V$_6$AlSn (Pm$\bar{3}$)
functional: PBEsol
bulk modulus: 173 GPa